formula & case & theory & remark & a$_{iso}$ for ⁶⁹Ga [MHz] & principal hyperfine parameter A$_{ii}$(⁶⁹Ga), smallest by absolute value [MHz] & ⁶⁹Ga hyperfine coupling A$_{yy}$ (intermediate-magnitude principal value) [MHz] & ⁶⁹Ga HFC tensor principal value of greatest magnitude [MHz] \\
\hline
InGaZnO$_{4}$ (amorphous, quench rate = 3 K/ps) & Ga atom (neighbours O at 1.81, 1.86, 1.88 and 1.90 Å; H at 2.10 Å; nearest metal Zn at 2.97 Å; 2.1 Å from the defect) at interstitial H (charge 0; as H on metal; nearest metals Zn at 1.7 Å, Ga at 2.1 Å, Zn at 2.8 Å, Ga at 3.2 Å and In at 3.4 Å) & r²SCAN & a learned potential made the glass; this method's Ga and In couplings were 30 to 70% too small in two measured radicals; the isotropic part lacks core polarization; this form is never the stable one in HSE06 & -99.0 & -95.0 & -99.0 & -101 \\
amorphous Ga2O3 & Ga atom (neighbours O at 1.92, 1.93, 1.94, 1.96 and 2.01 Å; nearest metal Ga at 2.92 Å; 5.17 Å from the defect) at an O vacancy (charge +1; the missing O was bonded to 3 Ga; nearest metals Ga at 1.9 Å, Ga at 2.4 Å, Ga at 3.0 Å, Ga at 3.2 Å and Ga at 3.7 Å) & HSE06 on r2SCAN geometries & not checked against measurements; a learned potential made the glass; this method's Ga and In couplings were 30 to 70% too small in two measured radicals; the isotropic part lacks core polarization; this form is never the stable one in HSE06 & 78.7 & 75.9 & 76.4 & 83.9 \\